DFT results

Q: What does PET-OMat-S (machine-learned potential) give for Nb2AlC MAX phase (biaxial ε∥ = +0.75%, (0001) plane)?
A: The total energy per atom referenced to zero strain is 1.180 meV per atom and the direction-averaged in-plane stress σip (positive for tension) is 1.695 GPa.

Q: What does MACE-MPA-0 (machine-learned potential) give for GaAl3O6 [No. 148] (R-3 atomic arrangement with 50% mixed pairs)?
A: The energy relative to the ordered R3 structure is 3.217 meV per atom.